Computed values

When an O atom (bonded to 2 Ga and 1 Zn; 2.95 Å from the defect) at an O vacancy holding one H (charge -1; as H on metal; the missing O was bonded to 1 In and 2 Ga; nearest metals Ga at 1.6 Å, In at 2.3 Å, Ga at 2.6 Å, Zn at 3.5 Å and Ga at 3.5 Å) in low-density non-crystalline InGaZnO4 (mass density 5.53 g/cm³) is calculated with HSE06 on r2SCAN geometries (remark: such values missed their lab check; a learned potential made the glass; metals trap two of the electrons, and in HSE06 such forms are almost never as stable as charge +1; includes a lasting rearrangement of the glass), the C_Q(¹⁷O) is 5.30 MHz.